Computed values

Q: What does r²SCAN+rVV10 give for the reaction SiH2Br2(g) → SiH2Br* + Br* (dissociative adsorption) at two bonded surface atoms (bare Ge and bare Ge) on H-covered Ge(110) surface, apart from the reacting sites (cell cross-section 1.36 nm² parallel to the surface)?
A: The R(Si-Ge) in the transition-state geometry, new bond is 2.74 angstrom, the R(Br-Ge) in the transition-state geometry, new bond is 2.59 angstrom, the TS bond length of the Si–Br bond that is cleaved is 2.43 angstrom and the lower-bound estimate of the transition structure's imaginary frequency is 66 cm-1.